Simulation summary

LDA predicts that triclinic Ni3PdFe (space group P-1) has an electronic DOS in a window of about ±0.4 eV centered on the Fermi energy of 1.051 states/eV per atom, a spin polarization P close to the Fermi level of -53.71 % and a highest spin magnetic moment among all atomic sites of 2.785 μB.

HSE06 gives tetragonal AlCoFe4 (space group P4/mmm) an electronic DOS in a window of about ±0.2 eV centered on the Fermi energy of 0.320 states/eV per atom, a spin polarization P close to the Fermi level of -28.75 % and a highest spin magnetic moment among all atomic sites of 3.132 μB.

r²SCAN predicts that Au substituting for Pd in LaRhPdGa2 (space group I-4m2) (1 in 5) has a lattice parameter along the a axis of 4.243 Å, a c lattice constant of 10.66 Å, a mean dopant–neighbour distance over the 4 closest atoms of 2.556 Å and a ΔV/V (per-atom volumes) of 0.432 %.

PBEsol+DMFT predicts that MgCo2AsP (space group Fmm2) has a maximum long-time d-shell magnetic moment in the paramagnetic phase of 0.209 μB, a largest equal-time local magnetic moment of any d shell of 1.353 μB and a quasiparticle mass enhancement 1/Z of 1.379.